oxygen vacancy with 2 incorporated hydrogen atoms near the interface of amorphous HfO₂ on amorphous In₂O₃, depth in a-In₂O₃ = 0.6 Å, relative to interface 1
functional: r²SCAN
remark: one site in one model; shallow levels aren't counted; the passivant doesn't stay bonded at the defect; includes a wider rearrangement of the stack
stable charge across the gap of amorphous In2O3: 4 e